* Fe-Pt-Al compound Fe₃Pt₁₂Al [#123], +2.25% equibiaxial strain in (001), other strain components zero: r2SCAN magnetic moment per atom 0.34 μB/atom